With HSE06, we obtain for MgAu(SeO3)2 (space group C2/m) a calculated band gap of 2.27 eV.